Crystal, Symmetry, Method, Remark, Energy difference ΔE with respect to the P3m1 phase [meV per atom]
hexagonal SiSn, "P63/mmc, no. 194", MACE-MPA-0 (machine-learned potential), -, 263.4
rock-salt CdS, -, DFT (r2SCAN), doubtful: it includes the strain energy of another functional's geometry, 84.52
MgS, F-43m, r2SCAN+D4, -, 2.31
15R-SZn, -, Stillinger-Weber (force field), -, 0.00